crystal & space group & case & theory & result \\
\hline
OsBe & P-6m2 & (10-10) surface & r2SCAN meta-GGA & γ_surf 2.5 J m⁻² \\
Cs₃Bi₂V₃O₁₂ & Cc, #9 & temperature: 300 & Boltzmann equation in r2SCAN & r²SCAN-calculated mean κph at room temperature 0.66 W/m·K; lowest principal lattice thermal conductivity at room temperature from the phonon Boltzmann equation with r2SCAN force constants 0.54 W/m·K; max/min LTC anisotropy at room temperature (DFT-r2SCAN + BTE) 1.53; average frequency-normalised phonon linewidth at room temperature (Boltzmann transport, r2SCAN) 5.01 %; relative coherence contribution to the lattice thermal conductivity at room temperature (BTE, r2SCAN) 50.53 % \\
KIn3Se3 & Pnnm & - & an independent-particle absorption spectrum (r2SCAN, shifted to HSE06's gap) & calculated energy of the absorption threshold above the fundamental gap 0.07 eV; Δn(589 nm) 0.411; refractive index at 589 nm 3.44 \\
HfGeO4 & I41/a & - & DD-RSH-CAM with spin-orbit coupling & calculated VBM–CBM gap 7.5 eV \\
LaZnPO & R-3m, #166 & temperature: 300 & HSE06 hybrid DFT & lattice thermal conductivity along the most conductive direction at room temperature from the Boltzmann transport equation with HSE06 9.77 W/m·K; κL,avg (300 K, isotopically pure, BTE, HSE06) 8.62 W/m·K; HSE06-BTE ratio of four-phonon to total scattering for heat-conducting modes at room temperature 5.3 %; phonon MFP at 50% of cumulative κL at room temperature from the HSE06 Boltzmann transport equation 76.0 nm; lattice thermal conductivity κa at room temperature (Boltzmann transport, HSE06 hybrid functional) 9.77 W/m·K; lattice thermal conductivity κb at room temperature from HSE06 BTE calculations 9.77 W/m·K \\
Pd4CuH2 & I4/m & - & r2SCAN meta-GGA & incompressibility 162 GPa \\
Ti₆V₄Fe₁₉Si₁₁ & P-4, #81 & - & r2SCAN meta-GGA & volume per atom 11 Å^3/atom \\
GaGe₂P & I-42d, #122 & - & r2SCAN meta-GGA & net magnetic moment μ 0.0 μB/atom \\